DFT results

Sc$_8$C$_2$O (C2/m) | DFT-PBEsol | lowest optical phonon frequency at Γ (imaginary shown as negative): 121.3 cm^-1
SrTaIr$_2$Al (I$\bar{4}$m2) | PET-OMat-S (machine-learned potential) | lowest optical phonon frequency at Γ (imaginary shown as negative): 114.4 cm^-1
MgAu$_2$Sn (Fm$\bar{3}$m) | DFT-PBEsol | lowest optical phonon frequency at Γ (imaginary shown as negative): 61.93 cm^-1
LaGa$_3$Al (I4mm) | DFT-PBEsol | lowest optical phonon frequency at Γ (imaginary shown as negative): 60.03 cm^-1
SrPtGa$_3$ (I4mm) | PET-OMat-S (machine-learned potential) | lowest optical phonon frequency at Γ (imaginary shown as negative): 68.00 cm^-1
Pb$_2$CdSe$_2$Te (Immm) | MACE-MPA-0 (machine-learned potential) | lowest optical phonon frequency at Γ (imaginary shown as negative): 32.03 cm^-1
Sr$_2$La$_4$Sn$_3$O$_2$ (I4/mmm) | DFT-PBEsol | lowest optical phonon frequency at Γ (imaginary shown as negative): 38.02 cm^-1
Y5RuAg4 (P4/mmm) | MACE-MPA-0 (machine-learned potential) | lowest optical phonon frequency at Γ (imaginary shown as negative): 39.57 cm^-1